Computed values

## Li7CuF9 in Fmm2
r2SCAN results
net moment: 0.00 μB per atom